{"compound": "Si dangling bond back-bonded to three Si atoms near the HfO2/Si(001) interface", "system": "0.7 Å into the Si from interface 2, the lower (001) face of Si against HfO2, total charge 0, reaction: Si• + H2O → Si-OH + H", "method": "HISS + transition-state theory with a kT/h prefactor", "remark": "one path at one site in one model; the bonds that change differ from those named; the released atom ends up bonded, not free; only one step of a longer route, starting from an intermediate; not checked against measurements", "base-10 logarithm of the reverse rate constant (s⁻¹) including zero-point energy at 125 °C": -9.3, "base-10 logarithm of the reverse rate constant (s⁻¹) including zero-point energy at 400 °C": 0.0}
{"compound": "InAlP2", "space_group": "P-4m2", "system": "I on the P site", "method": "r²SCAN with HSE06 band edges", "highest thermodynamically stable charge state [e]": 2, "lowest stable charge state [e]": 0.00}